First-principles data

Task: estimate the r2SCAN result for Fe4YZr (space group F-43m).
Answer: ρ 7.09 g cm⁻³, energy above the convex hull of competing phases 34 meV per atom, E_coh 4.82 eV per atom and N(E_F) 0.31 per eV per atom

Q: What does r2SCAN give for BaO6TeZr (space group P-31c)?
A: The ρ is 5.16 g cm⁻³, the energy above the convex hull of competing phases is 11 meV per atom and the E_coh is 5.53 eV per atom.

Q: What does r2SCAN give for GdSbTe3 (space group R3m)?
A: The ρ is 6.30 g cm⁻³, the energy above the convex hull of competing phases is 35 meV per atom and the E_coh is 3.53 eV per atom.

Q: What does r2SCAN give for B3CoMn (space group Cmcm)?
A: The ρ is 6.30 g cm⁻³, the energy above the convex hull of competing phases is 26 meV per atom, the E_coh is 5.57 eV per atom and the N(E_F) is 0.30 per eV per atom.

Task: estimate the r2SCAN result for BCu2GaS4 (space group I-4).
Answer: ρ 4.29 g cm⁻³, energy above the convex hull of competing phases 9 meV per atom and E_coh 4.15 eV per atom

Task: estimate the r2SCAN result for GeMgO3 (space group R3c).
Answer: ρ 5.09 g cm⁻³ and E_coh 5.09 eV per atom
As measured, GeMgO3 (ilmenite, R-3) has a density of 4.97 g/cm³.

Task: estimate the r²SCAN+rVV10 result for N8NbTi7 (space group Fm-3m).
Answer: ρ 5.84 g cm⁻³, energy above the convex hull of competing phases 26 meV per atom, E_coh 6.89 eV per atom and N(E_F) 0.39 per eV per atom

Task: estimate the r2SCAN result for O8ScV2Y (space group I-4m2).
Answer: ρ 4.02 g cm⁻³, energy above the convex hull of competing phases 17 meV per atom and E_coh 6.55 eV per atom

Task: estimate the r2SCAN result for tetragonal zircon BiO4V (space group I4_1/amd).
Answer: ρ 6.26 g cm⁻³, energy above the convex hull of competing phases -61 meV per atom and E_coh 5.17 eV per atom
When it is measured, the density is 6.25 g/cm³ (dreyerite, X-ray).

Task: estimate the r²SCAN+rVV10 result for CrVO4-type O4PTl.
Answer: ρ 6.44 g cm⁻³, energy above the convex hull of competing phases -32 meV per atom and E_coh 4.67 eV per atom

Task: estimate the r2SCAN result for Al2GeS (space group I-42d).
Answer: ρ 3.02 g cm⁻³, energy above the convex hull of competing phases 41 meV per atom and E_coh 4.01 eV per atom

Task: estimate the PBEsol result for MAX-phase AlCCr2.
Answer: ρ 5.51 g cm⁻³, energy above the convex hull of competing phases -48 meV per atom and N(E_F) 0.73 per eV per atom
Experimentally, it has a density of 5.24 g/cm³ (theoretical density from lattice parameters).

Task: estimate the r2SCAN result for CoSSb (space group P2_13).
Answer: ρ 7.12 g cm⁻³, energy above the convex hull of competing phases 21 meV per atom and E_coh 3.73 eV per atom
When CoSSb (P213) is measured, the density is 7.08 g/cm³ (ullmannite type, 298 K, high-pressure modification, X-ray density).

Task: estimate the r²SCAN+rVV10 result for CaS4Y2 (space group Pnma).
Answer: ρ 3.50 g cm⁻³, energy above the convex hull of competing phases -1 meV per atom and E_coh 5.75 eV per atom
In the lab, it shows a density of 3.48 g/cm³ (Yb3S4 type, low-temperature modification, X-ray).

Task: estimate the r²SCAN+rVV10 result for LiNaS2Zn (space group P3m1).
Answer: ρ 2.96 g cm⁻³ and E_coh 3.37 eV per atom
In experiments on LiNaS2Zn (P-3m1), the density is 2.885 g/cm³ (calculated from X-ray cell).

Q: What does r²SCAN+rVV10 give for K2ThS3 (space group C2/m)?
A: The ρ is 3.93 g cm⁻³, the energy above the convex hull of competing phases is -105 meV per atom and the E_coh is 4.89 eV per atom.

Q: What does r2SCAN give for FeAl5 (space group I4/mcm)?
A: The ρ is 3.37 g cm⁻³, the energy above the convex hull of competing phases is 53 meV per atom, the E_coh is 3.87 eV per atom and the N(E_F) is 0.32 per eV per atom.

Task: estimate the r2SCAN result for Co17Mo12 (space group R3m).
Answer: ρ 9.13 g cm⁻³, energy above the convex hull of competing phases 416 meV per atom, E_coh 4.68 eV per atom and N(E_F) 0.76 per eV per atom

Task: estimate the r²SCAN+U result for MnO4U (space group Imma).
Answer: ρ 7.59 g cm⁻³ and energy above the convex hull of competing phases -19 meV per atom
As measured, MnO4U (Imma) has a density of 7.57 g/cm³ (X-ray density).

Task: estimate the r2SCAN result for B4Mo3Ti3 (space group Amm2).
Answer: ρ 6.98 g cm⁻³, energy above the convex hull of competing phases 17 meV per atom, E_coh 6.28 eV per atom and N(E_F) 0.35 per eV per atom

Q: What does r²SCAN+rVV10 give for CsMnNdS3 (space group Cmcm)?
A: The ρ is 4.12 g cm⁻³ and the energy above the convex hull of competing phases is 21 meV per atom.

Task: estimate the r2SCAN result for Ca4Sb2O9 (space group P-3c1).
Answer: ρ 4.46 g cm⁻³, energy above the convex hull of competing phases 17 meV per atom and E_coh 5.17 eV per atom

Task: estimate the r²SCAN+rVV10 result for CsF5Te (space group Pnma).
Answer: ρ 4.47 g cm⁻³, energy above the convex hull of competing phases -50 meV per atom and E_coh 3.73 eV per atom
In the lab, it shows a density of 4.12 g/cm³ (orthorhombic, single crystal, measured density).

Q: What does PBEsol give for CrB-type BV?
A: The ρ is 5.79 g cm⁻³, the energy above the convex hull of competing phases is -54 meV per atom and the N(E_F) is 0.30 per eV per atom.
As measured, it has a density of 5.44 g/cm³ (CrB type, pycnometry).

Task: estimate the r2SCAN result for Cd2CuGaS4 (space group Cm).
Answer: ρ 4.62 g cm⁻³, energy above the convex hull of competing phases 74 meV per atom and E_coh 3.27 eV per atom

Q: What does r2SCAN give for As7Ge4InRb2 (space group Cm)?
A: The ρ is 4.58 g cm⁻³, the energy above the convex hull of competing phases is 0 meV per atom and the E_coh is 3.13 eV per atom.

Q: What does r2SCAN give for CaGeO3 (space group Pbca)?
A: The ρ is 3.90 g cm⁻³, the energy above the convex hull of competing phases is 17 meV per atom and the E_coh is 5.42 eV per atom.
Experimentally, CaGeO3 (perovskite, Pnma) has a density of 5.17 g/cm³.

Q: What does HSE06 give for Ag3PmTe3 (space group R-3)?
A: The ρ is 7.04 g cm⁻³ and the energy above the convex hull of competing phases is -22 meV per atom.

Q: What does r2SCAN give for Sc5Si6 (space group Cmmm)?
A: The ρ is 3.34 g cm⁻³, the energy above the convex hull of competing phases is 29 meV per atom, the E_coh is 5.14 eV per atom and the N(E_F) is 0.37 per eV per atom.

Q: What does r2SCAN give for LiAlGeTe4 (space group I-4)?
A: The ρ is 4.46 g cm⁻³, the energy above the convex hull of competing phases is 18 meV per atom and the E_coh is 3.08 eV per atom.

Q: What does r2SCAN give for Pd2TcZr3 (space group P4/mmm)?
A: The ρ is 8.85 g cm⁻³, the energy above the convex hull of competing phases is 30 meV per atom, the E_coh is 5.86 eV per atom and the N(E_F) is 0.66 per eV per atom.

Q: What does r2SCAN give for Co3Mg2O8 (space group C2/m)?
A: The ρ is 4.69 g cm⁻³, the energy above the convex hull of competing phases is 25 meV per atom and the E_coh is 4.79 eV per atom.